Calculated properties

Task: estimate the PBEsol result for ZnAl2Se4 (I-42m) ((110) biaxial strain, ε = +2%) (remark: without LO-TO splitting).
Answer: top zone-centre optical mode 397 cm-1

Q: What does r2SCAN give for Pb3ZnSnTe5 (R3m) (constrained to the Pb3CdSnTe5 lattice) (remark: without LO-TO splitting)?
A: The top zone-centre optical mode is 126 cm-1.

Q: What does PBEsol give for RbKTe5 (Cm) (remark: without LO-TO splitting)?
A: The top zone-centre optical mode is 145 cm-1.

Q: What does rVV10 give for Hf2ZrSeTe5 (P3m1) (remark: without LO-TO splitting)?
A: The top zone-centre optical mode is 211 cm-1.

Q: What does PBEsol give for Ca2ZnNSb (P4/mmm) (remark: without LO-TO splitting)?
A: The top zone-centre optical mode is 510 cm-1.

Q: What does MACE-MPA-0+D3(BJ) (machine-learned potential) give for As2Se3 (C2/m) (-1.5% axial strain along [010] at fixed cross-section) (remark: without LO-TO splitting)?
A: The top zone-centre optical mode is 243 cm-1.

Task: estimate the MACE-MPA-0 (machine-learned potential) result for YScZn6 (P4/mmm) (remark: without LO-TO splitting).
Answer: top zone-centre optical mode 222 cm-1

Task: estimate the PBEsol result for Sc2FeAuC (P4/mmm) (at p = 4 GPa) (remark: without LO-TO splitting).
Answer: top zone-centre optical mode 869 cm-1

Task: estimate the MACE-MPA-0 (machine-learned potential) result for AgBSiO4 (I-4) (remark: without LO-TO splitting).
Answer: top zone-centre optical mode 1015 cm-1

Task: estimate the HSE06 result for CuAl2-type In2Cu (applied [001]–[100] shear of +1.5%) (remark: without LO-TO splitting).
Answer: top zone-centre optical mode 168 cm-1

Task: estimate the PBEsol result for Ti2PdAg (Fm-3m) (remark: without LO-TO splitting).
Answer: top zone-centre optical mode 206 cm-1

Task: estimate the HSE12 result for CaMgGa3 (I-4m2) (remark: without LO-TO splitting).
Answer: top zone-centre optical mode 262 cm-1